Computed values

## monoclinic Ba2Cu [C2/m, No. 12]
r²SCAN results
average volume per atom: 43 Å³/atom

## trigonal CsLiSnBr6 [P312, No. 149]
r2SCAN+rVV10 results
average volume per atom: 37 Å³/atom

## trigonal Cs2GdErTe4 [P-3m1, No. 164]
r2SCAN+rVV10 results
effective hole mass parallel to the ab plane: 0.45 m_e

## tetragonal Ca2PdPt3Sn4 [P-4m2, No. 115]
r²SCAN results
shortest Pt–Sn bond length: 2.61 angstrom
shortest Pd–Sn bond length: 2.65 angstrom
shortest Ca–Pd bond length: 3.45 angstrom

## orthorhombic La3Ni3Ir [Cmcm, No. 63]
r²SCAN results
mean La Bader volume: 22.5 Å3
mean Ni Bader volume: 17.5 Å3
mean Ir Bader volume: 24.6 Å3

## monoclinic Ra2NpO2(PO4)2 [C2/m, No. 12]
r2SCAN+U results
magnitude of the spin contribution to the neptunium magnetic moment in the presence of SOC: 0.75 μ_B
total spin moment M_spin with spin–orbit coupling (SOC): 0.94 μB per formula unit

## BaCaCu10 [Pmmm]
r²SCAN results
magnitude of the Ca quadrupole coupling constant: 2.77 MHz
highest nuclear quadrupole resonance frequency of calcium: 0.592 MHz

## trigonal Mg2RuGa6 [P-3m1, No. 164]
r²SCAN results
interband contribution to ε_2 at 0.5 eV: 68
interband contribution to ε_2 at 0.75 eV: 60
interband contribution to ε_2 at 1 eV: 51
interband contribution to ε_2 at 1.25 eV: 43
interband contribution to ε_2 at 1.5 eV: 35
interband contribution to ε_2 at 2 eV: 23

## tetragonal BaTa5O8 [P4/m, No. 83]
r²SCAN results
interband contribution to ε_2 at 3 eV: 6.2
interband contribution to ε_2 at 5 eV: 3.7

## monoclinic La3RuIn [P2_1/m, No. 11]
r²SCAN results
Ru-site V_zz: -15.2 ×10²¹ V/m²
asymmetry parameter η of the Ru EFG tensor: 0.17
magnitude of the Ru quadrupole coupling constant: 169 MHz
highest nuclear quadrupole resonance frequency of ruthenium: 50.4 MHz
In-site V_zz: -0.93 ×10²¹ V/m²
asymmetry parameter η of the In EFG tensor: 0.53

## orthorhombic LaPt2In [Amm2, No. 38]
r²SCAN results
average interband contribution to Im(ε) in the 800–2500 nm range: 29

## cubic Sr2TiIrO6 [Fm-3m, No. 225]
r²SCAN results
Sr 4d contribution to N(E_F) in states per eV per Sr atom: 0.035
Ti 3d contribution to N(E_F) in states per eV per Ti atom: 0.046
Ir 5d contribution to N(E_F) in states per eV per Ir atom: 1.49
O 2p contribution to N(E_F) in states per eV per O atom: 0.18

## orthorhombic CrAu5 [Cmmm, No. 65]
r²SCAN results
unscreened plasma frequency: 4.95 eV
v_F,rms: 8.08 ×10⁵ m/s
bulk resistivity × electron mean free path: 17.2 ×10⁻¹⁶ Ω m²
ω_p,min: 4.53 eV
maximum Drude plasma frequency: 5.63 eV
best-axis ρλ: 13.4 ×10⁻¹⁶ Ω m²

## NbOIBrCl [C2]
r2SCAN+rVV10 shifted to the HSE06 gap results
n (λ = 589 nm, E at 19° to c): 2.53
RI at 589 nm (along b): 2.67
index of refraction at 589 nm along a principal axis tilted 13° from a: 3.18

## monoclinic BaHI3O9 [P2_1/c, No. 14]
HSE06 results
calculated band gap: 4.7 eV

## PrTi2Al20 [Fd-3m]
r²SCAN results
remark: metallic, and in good metals electrons carry most of the heat
K/G: 1.46
v_l: 7.37 km s⁻¹
transverse wave speed c_T: 4.41 km s⁻¹
mean sound velocity v_m: 4.88 km s⁻¹
T_D: 564 K
theoretical minimum κ_L: 1.4 W/m·K